DFT results

crystal  symmetry  functional  modulus of elasticity in shear [GPa]  Young's modulus E [GPa]  lab value
alpha-Sn  Fd-3m  r2SCAN+rVV10  25  64  Sn (tetragonal, I41/amd): shear modulus 18.4 GPa; Sn (β, I41/amd): Young's modulus 50 GPa (298 K)
KSr₂Mg₂O₂F₅  I4/mmm  r2SCAN+rVV10  59  147  -
ZrNiPd2  P63/mmc  r2SCAN  72  190  -
manganese rhodium antimonide MnRhSb  P4/nmm  r2SCAN  31  83  -